Task: estimate the r²SCAN+rVV10 result for CsRb4KBi2 [P-6m2].
Answer: minimum Cs–Bi interatomic distance 3.72 Å, minimum K–Bi interatomic distance 3.72 Å, first-neighbor distance r(Rb–Rb) 3.74 Å and minimum Rb–Bi interatomic distance 3.75 Å

Q: What does r²SCAN+rVV10 give for C16H17N [P21]?
A: The minimum C–H interatomic distance is 1.08 Å, the first-neighbor distance r(C–C) is 1.39 Å and the minimum C–N interatomic distance is 1.45 Å.

Q: What does r2SCAN give for orthorhombic Zn6Pd5Mn [Immm]?
A: The minimum Pd–Zn interatomic distance is 2.59 Å and the minimum Mn–Zn interatomic distance is 2.72 Å.

Task: estimate the r²SCAN+rVV10 result for trigonal Hf3Te4S2 [P3m1].
Answer: minimum Hf–S interatomic distance 2.56 Å and minimum Hf–Te interatomic distance 2.86 Å

Q: What does r²SCAN+rVV10 give for triclinic C6H6ClCuNO3 [P-1]?
A: The minimum H–O interatomic distance is 0.98 Å, the minimum H–C interatomic distance is 1.08 Å, the minimum C–O interatomic distance is 1.24 Å, the minimum N–C interatomic distance is 1.34 Å, the first-neighbor distance r(C–C) is 1.38 Å and the minimum Cu–O interatomic distance is 1.92 Å.

Q: What does r2SCAN give for MgSc2HfO6 [R3]?
A: The minimum Hf–O interatomic distance is 2.03 Å, the minimum Sc–O interatomic distance is 2.05 Å and the minimum Mg–O interatomic distance is 2.08 Å.

Q: What does r2SCAN give for BiSc2SbO8 [Cmmm]?
A: The minimum Sb–O interatomic distance is 1.96 Å, the minimum Bi–O interatomic distance is 2.04 Å and the minimum Sc–O interatomic distance is 2.08 Å.

Task: estimate the r2SCAN result for orthorhombic GaHf4N2 [Cmcm].
Answer: minimum Hf–N interatomic distance 2.22 Å and minimum Hf–Ga interatomic distance 2.66 Å

Q: What does r²SCAN+rVV10 give for orthorhombic Bi2CaS4 [Cmcm]?
A: The minimum Bi–S interatomic distance is 2.71 Å and the minimum Ca–S interatomic distance is 2.78 Å.

Task: estimate the r²SCAN+rVV10 result for triclinic C22H16Cd2N6O8 [P-1].
Answer: minimum C–H interatomic distance 1.08 Å, minimum C–O interatomic distance 1.25 Å, minimum C–N interatomic distance 1.32 Å, first-neighbor distance r(C–C) 1.38 Å and minimum Cd–O interatomic distance 2.24 Å

Task: estimate the r2SCAN result for YHf3Pd12 [P4/mmm].
Answer: minimum Hf–Pd interatomic distance 2.76 Å, first-neighbor distance r(Pd–Pd) 2.80 Å and minimum Y–Pd interatomic distance 2.83 Å

Task: estimate the r2SCAN result for tetragonal Au4Pd4Mn [I4/mmm].
Answer: first-neighbor distance r(Au–Au) 2.80 Å and minimum Mn–Pd interatomic distance 2.80 Å

Q: What does r²SCAN+U give for monoclinic Li5Mn3P4O16 [Pm]?
A: The minimum P–O interatomic distance is 1.51 Å, the minimum Li–O interatomic distance is 2.04 Å and the minimum Mn–O interatomic distance is 2.04 Å.

Task: estimate the r2SCAN result for tetragonal Fe4HfB4 [P42/nmc].
Answer: first-neighbor distance r(B–B) 1.74 Å, minimum Fe–B interatomic distance 2.01 Å and minimum Hf–Fe interatomic distance 2.75 Å

Q: What does r2SCAN give for BaIn2Si3O10 [P21/m]?
A: The minimum Si–O interatomic distance is 1.60 Å, the minimum In–O interatomic distance is 2.11 Å and the minimum Ba–O interatomic distance is 2.69 Å.

Task: estimate the r2SCAN result for orthorhombic AuLi2NaO2 [Pnnm].
Answer: minimum Li–O interatomic distance 1.91 Å, minimum Au–O interatomic distance 2.02 Å and minimum Na–O interatomic distance 2.43 Å